H-passivated Si(110), reaction Si2H6(g) + H* → Si2H5* + H2(g) (exchange with a surface group; the molecule's Si atom gives one of its own H atoms to the leaving group, and takes the surface's) at a surface Si atom, slab model with a 1.25 nm² lateral cell by transition-state theory on RPBE//r2SCAN+rVV10 (remark: not checked against measurements) => log10 of the rate of crossing the barrier in s⁻¹ (from the gas at 1 Torr, per free site, 400 °C) -12.8, log10 of the rate of crossing the barrier in s⁻¹ (from the gas at 1 Torr, per free site, 600 °C) -8.9, log10 of the rate of crossing the barrier in s⁻¹ (from the gas at 1 Torr, per free site, 800 °C) -6.4, log10 of the rate of crossing the barrier in s⁻¹ (from the gas at 1 Torr, per free site, 1000 °C) -4.6
interstitial O near the interface of amorphous SiO2 on amorphous InGaZnO4, 6.2 Å into the amorphous InGaZnO4 from interface 2, bonded to 1 In + 1 O + 1 Zn at charge +2, bonded to 2 Ga + 1 In + 1 Zn at charge -2, Fermi level at the VBM of amorphous InGaZnO4, against O2 molecules by HISS (remark: one site in one model; the defect moves or rebonds away from this site; not checked against measurements) => formation energy (charge 0) 1.27 eV
intermediate in the aqueous cleavage of the Si-H bond of Si(OSiH3)3-H (a cluster model of silicon's native oxide) by water, 3 further explicit waters, in pure water, associative path; at this point: adduct by ωB97M-V/SMD//B3LYP-D4 => Si-H Wiberg bond order (bond to the leaving group) 0.79, intrinsic atomic orbital charge on the central Si 1.62 e, intrinsic atomic orbital charge on the leaving H -0.25 e
rutile GeO2 (space group P42/mnm), Cu on Ge's site, charge -1, spin 1, about D2h symmetry, nucleus: Cu with 6 O at 1.94 to 1.96 Å, part of the defect and with the most spin by PBEsol on HSE06 geometries (remark: transition-metal guests' couplings missed their lab check; much of the isotropic part may be the PAW potential's error; the orbital term is left out, and may be large) => isotropic ⁶³Cu hyperfine coupling a -169 MHz
loss of one F atom from adsorbed MoF6 to the Mo(110) surface, leaving MoF5* and F*, at a boron precoverage of 23.2 atoms per nm², slab area 1.12 × 10⁻¹⁴ cm² per cell by optB88-vdW//rev-vdW-DF2 (remark: the same calculation in rev-vdW-DF2 missed its lab check on clean surfaces' barriers; only an estimate, as no saddle converged) => energy of the transition state relative to the gas-phase reactant -0.79 eV
H2O/2OH defect from one additional water molecule in reduced-density a-InGaZnO4 (4.75 g/cm³), at a site beside a void where it rests at charge 0 as two hydroxyls, with O bonded to Zn at 2.01 Å, In at 2.29 Å, In at 2.30 Å, and O bonded to Ga at 1.91 Å, In at 2.35 Å by r²SCAN (remark: a learned potential made the glass; not checked against measurements, and a related check on crystals missed; one site in one model) => energy as two hydroxyls less that as the whole molecule -0.52 eV
rearranged variant of OH/a-Al2O3 after 5.4 Br-for-OH substitutions per nm², reaction OH(surface) + HBr(g) → Br(surface) + H2O(g), periodic surface cell, 1.11 nm² in area by r2SCAN+rVV10 (remark: not checked against measurements; a rebuilt layer, which a real surface needn't reach; one patch of a glass that a learned potential made) => mean reaction energy (from zero up to this coverage) 0.06 eV, mean reaction energy (from 3.6 per nm² up to this coverage) 0.48 eV
amorphous In-Ga oxide (In:Ga = 3:1), O atom (bonded to 4 In at 2.17 to 2.35 Å), defect-free, quenched sample 3 by HSE06 on r2SCAN geometries (remark: such values missed their lab check; a learned potential made the glass) => quadrupole coupling C_Q of ¹⁷O 2.65 MHz
gaseous Zr(NEt2)2, name: bis(diethylamido)zirconium by ωB97X-D3(BJ) (remark: a ground state's spin is unsure) => Hirshfeld charge on the Zr atom 0.25 e, Hirshfeld charge on each diethylamido ligand -0.13 e
CaTiO3 (perovskite, 8 f.u. cell, 1 Sn in place of Ti), P1, zero stress by DD-PBE0 on r2SCAN+rVV10 geometries (remark: not checked against measurements) => calculated band gap 4.10 eV
cubic diamond (carbon), Ca at a substitutional site, N_defect = 1e20 cm^-3, charge state -2, free-carrier scattering omitted by HSE06 (partly with r2SCAN force constants) + T-matrix and Boltzmann transport (remark: the same calculation in r2SCAN missed its lab check on dopants that give free carriers; from a small supercell, whose images affect the defect strongly) => lattice thermal conductivity at 300 K (free paths limited by boundaries to 20 nm) 61.7 W/(m K), lattice thermal conductivity at 300 K (free paths limited by boundaries to 100 nm) 163 W/(m K), lattice thermal conductivity at 300 K (free paths limited by boundaries to 1000 nm) 313 W/(m K)
TiN(111), with a full layer of O in the places of the next N, and H on one O in three versus amorphous SiO2 with 4.1 OH per nm², initial uptake of MoCl5 with no inhibitor, precursor at 10 Pa by transition-state theory on r2SCAN+rVV10 (no better than guessing on published processes) (remark: this method missed its lab check on sticking probabilities; first steps on ideal surfaces, not a film's selectivity; one patch of a glass that a learned potential made; the slab has a lower form; this approach missed its lab check on selectivity; uptake on SiO2 may be too low) => log10 of the uptake rate on oxidised TiN over that on SiO2 (250 °C) 1.0, log10 of the uptake rate on oxidised TiN over that on SiO2 (400 °C) 1.8, log10 of the uptake rate on oxidised TiN over that on SiO2 (550 °C) 2.2